AM05 gives a neutral Si-on-C antisite in CeCr2CSi2 (P4/mmm) (24-atom cell, from the pure elements) (remark: doubtful: it includes the strain energy of another functional's geometry) a formation enthalpy of 1.65 eV.